Calculated properties

We ran PBEsol+D3(BJ) on CsRbZn2As2 (P-3m1, trigonal) and found that its formation energy per atom is -0.41 eV atom⁻¹. We ran HSE on Ca3Mg2Cu2As4 (P-3m1) and found that its calculated direct band gap is 1.415 eV.